B2GP-PLYP-D3(BJ)//ωB97X-D3(BJ) predicts that the gas-phase dissociative ionization e⁻ + AlMe(PH3) → Al(PH3) + CH3⁺ + 2 e⁻ (remark: not checked against measurements) has a thermochemical threshold Eth(0 K) of 12.56 eV.